{"formula": "AcGaF6", "sg": "R-3m, no. 166", "xc": "DFT (r2SCAN)", "m_e* (DOS) [mₑ]": 0.48, "electron effective density of states (Nc) at room temperature [per cm³]": 8.4e+18, "spacing of the two lowest CBs [eV]": 2.94, "hole eff. mass [mₑ]": 2.7, "hole DOS effective mass [mₑ]": 3.5, "hole effective density of states (Nv) at room temperature [per cm³]": 1.6e+20}
{"formula": "Co2Mn3O8", "sg": "Pmn21, no. 31", "xc": "GW (G0W0@r2SCAN)", "theoretical electronic band gap [eV]": 1.31}
{"formula": "Zr5Rh2Al4", "sg": "Pbam, no. 55", "xc": "DFT (r2SCAN)", "interband contribution to ε_2 at 0.5 eV": 67, "interband contribution to ε_2 at 0.75 eV": 52, "interband contribution to ε_2 at 1 eV": 43, "interband contribution to ε_2 at 1.25 eV": 36, "interband contribution to ε_2 at 1.5 eV": 32, "interband contribution to ε_2 at 2 eV": 24}
{"formula": "Sr3As2F", "sg": "C2/c, no. 15", "xc": "r2SCAN+rVV10", "V/N [Å3/atom]": 27.7}